First-principles data

r2SCAN meta-GGA run on monoclinic lithium cobalt(II) phosphate (LiCoPO4) [#15], neutral O vacancy defect (3-fold site), 42-atom simulation cell, with respect to the elemental phases finished: E_f = 4.84 eV
r2SCAN meta-GGA run on orthorhombic BaRu2Ge2 [#70], neutral antisite Ru on the Ge sublattice, 30-atom simulation cell finished: density of states N(E) averaged over approximately E_F ± 0.4 eV = 0.435 states/eV per atom
vdW-DF3-opt1 run on trigonal BaBePH(11-20) slab [#156], slab thickness = 17.9 Å finished: ionisation energy = 3.88 eV
AM05 run on Zr3Ti2Ag [P4/mmm] finished: density of states N(E) averaged over approximately E_F ± 0.4 eV = 1.120 states/eV per atom
r2SCAN meta-GGA run on tetragonal NbPd12Al3 [#123] finished: density of states N(E) averaged over approximately E_F ± 0.4 eV = 0.525 states/eV per atom
GGA-PBEsol run on orthorhombic Fe2CoPtB2 [#42] finished: min. optical phonon freq. at Γ (imag. as negative) = -50.13 1/cm
r2SCAN meta-GGA run on CaTaNb2O8 [Cm] finished: mean separation ⟨d⟩ between niobium and its 5 closest neighbors = 1.987 Å, mean separation ⟨d⟩ between tantalum and its 5 closest neighbors = 1.993 Å
DFT-LDA run on cubic BaCd(110) slab [#221], slab thickness = 5.9 Å finished: density of states N(E) averaged over approximately E_F ± 0.2 eV = 1.245 states/eV per atom